[HSE06] CI₂Y₂, Hf on the Y site in a sheet, 1 of 14 replaced (remark: doubtful): work function = 4.31 eV
[AM05] FeNiPt₂(1 0 0) surface in I4̄m2, no. 119, 3.7 Å slab: work function = 4.85 eV
[PBEsol] Ag₄Cu(1 0 0) surface in P4/nmm, no. 129, 7.1 Å slab: work function = 4.33 eV
[PBEsol] CuNi₂(0 0 1) surface in C2/c, no. 15, 8.1 Å slab: work function = 5.17 eV
[BEEF-vdW] Co₃Fe₂(101̄1) surface in R3̄m, no. 166, 6.4 Å slab (remark: not the ground state): work function = 4.71 eV
[r2SCAN+SOC] SrPd5Bi2 in Immm, (001) surface, 17.2 Å film: work function = 4.20 eV
[HISS] FeSi(1 1 0) surface in Pm3̄m, no. 221, 13.5 Å slab: work function = 4.80 eV
[HSE06] AuCo₂Sc₄(0001) surface in R3̄m, no. 166, 7.1 Å slab: work function = 2.76 eV
[optPBE-vdW] Ca₂Pd₃, thin film exposing the (110) face, around 9 angstroms thick, outermost calcium swapped out for lanthanum: work function = 3.55 eV
[HSE06] Ir₂Pt(0001) surface in P3̄m1, no. 164, 6.7 Å slab: work function = 5.52 eV
[HISS] In₃Se(101̄0) surface in R3̄m, no. 166, 3.4 Å slab (remark: doubtful): work function = 4.47 eV
[LDA] Te₆VZr₂, 2D sheet (remark: doubtful): work function = 5.03 eV